PET-MAD-S 1.6 (machine-learned potential) run on Na₈Tl₂Cl₃F₅Br₂ [Pm, No. 6] finished: formation energy = -2.21 eV per atom
LDA run on SnPtS₄ [P2/m, No. 10] (remark: doubtful: it includes the strain energy of another functional's geometry) finished: formation energy = -0.55 eV per atom
GGA-PBEsol run on In₅P₄Sb [R3m, No. 160] finished: formation energy = -0.14 eV per atom
GGA-PBE run on CdZnTe₂ [Pmn2₁, No. 31] finished: formation energy = -0.44 eV per atom
WC run on Na2Zn3Te4 [P-43m] finished: formation energy = -0.39 eV per atom
GGA-PBE run on Ga₄Al₄SiGe₃O₂₀ [P1, No. 1] finished: formation energy = -2.22 eV per atom
r²SCAN run on Nb3VO8 [Immm] finished: formation energy = -2.86 eV per atom
GGA-PBEsol run on AuCuSn₂ [P-3m1, No. 164] finished: formation energy = -0.16 eV per atom
BLYP run on L10 NiCu finished: formation energy = 0.06 eV per atom
r2SCAN+rVV10 run on MgO [Fm-3m] (remark: doubtful: it includes the strain energy of another functional's geometry) finished: formation energy = -3.08 eV per atom [experiment: formation enthalpy -601.7 kJ/mol (298.15 K, coarse-grained)]
PBE+D3(BJ) run on Al₂AsBi [R3m, No. 160] (remark: doubtful: it includes the strain energy of another functional's geometry) finished: formation energy = -0.05 eV per atom
GGA-PBE run on InGa₂As₃ [Imm2, No. 44] (remark: doubtful: it includes the strain energy of another functional's geometry) finished: formation energy = -0.28 eV per atom
r²SCAN run on zinc telluride [F-43m, No. 216] (remark: doubtful: it includes the strain energy of another functional's geometry) finished: formation energy = -0.54 eV per atom [experiment: formation enthalpy -119.2 kJ/mol (zincblende, 298 K)]
PET-OMat-S (machine-learned potential) run on Cs₄PBr [R-3m, No. 166] finished: formation energy = -0.74 eV per atom
GGA-PBE run on Cd₂HfZrO₆ [R3, No. 146] finished: formation energy = -2.47 eV per atom
PET-OMat-S (machine-learned potential) run on ScAl₃N₄ [Pm-3m, No. 221] finished: formation energy = -1.29 eV per atom
MACE-MPA-0 (machine-learned potential) run on Ni₂CuSn [Cmcm, No. 63] finished: formation energy = -0.13 eV per atom
GGA-PBE run on Ni₂GeSi [Pmn2₁, No. 31] (remark: doubtful: it includes the strain energy of another functional's geometry) finished: formation energy = -0.36 eV per atom
LDA run on lutetium tantalate [C2/m, No. 12] (remark: doubtful: it includes the strain energy of another functional's geometry) finished: formation energy = -3.50 eV per atom
r²SCAN run on TaNbTe8 [P422] finished: formation energy = -0.32 eV per atom
PBEsol+D3(BJ) run on Mg₂Zn₃O₅ [R3m, No. 160] (remark: doubtful: it includes the strain energy of another functional's geometry) finished: formation energy = -1.97 eV per atom
r²SCAN run on Si3Ge3N8 [Pm] (remark: doubtful: it includes the strain energy of another functional's geometry) finished: formation energy = -0.73 eV per atom
MACE-MPA-0 (machine-learned potential) run on NbAsBr [Cm, No. 8] (remark: doubtful: it relaxed to a cell whose proportions differ from the given one's by over 8%) finished: formation energy = -0.47 eV per atom
LDA run on KNaZn₂F₆ [Fm-3m, No. 225] (remark: doubtful: it includes the strain energy of another functional's geometry) finished: formation energy = -2.64 eV per atom
GGA-PBE run on W2CrReO12 [I4/mmm] finished: formation energy = -1.78 eV per atom
GGA-PBEsol run on Si₅CGe₄ [Imm2, No. 44] finished: formation energy = 0.13 eV per atom
MACE-MPA-0 (machine-learned potential) run on Co₃Pd₂ [I4/mmm, No. 139] finished: formation energy = 0.05 eV per atom
GGA-PBE run on BaCaZr₂O₆ [Fm-3m, No. 225] finished: formation energy = -3.23 eV per atom
rev-vdW-DF2 run on H₄SnN₂F₂ [C2/m, No. 12] finished: formation energy = -1.03 eV per atom
r²SCAN run on WMoO₆ [Pmn2₁, No. 31] (remark: doubtful: it includes the strain energy of another functional's geometry) finished: formation energy = -2.15 eV per atom
PET-OMat-S (machine-learned potential) run on 2H-SnS2 [P-3m1], sheet, 1 layer (remark: doubtful: it includes the strain energy of another functional's geometry) finished: formation energy = -0.39 eV per atom
PW91 run on InBGa₄Al₆Sb₁₂ [Cm, No. 8] (remark: doubtful: it includes the strain energy of another functional's geometry) finished: formation energy = -0.11 eV per atom